Calculated properties

[transition-state theory on r2SCAN+rVV10 with PBEsol's prefactor] Cu adatom (single) on Cu(100), top layer Cu_3Co in composition (remark: not checked against measurements; the added element's arrangement is assumed; the prefactor is assumed, and may be tenfold off): exchange frequency per pathway with a surface atom at 25 °C = 0.00061 s⁻¹, exchange frequency per pathway with a surface atom at 100 °C = 0.91 s⁻¹, exchange frequency per pathway with a surface atom at 250 °C = 3700 s⁻¹, exchange frequency per pathway with a surface atom at 400 °C = 380000 s⁻¹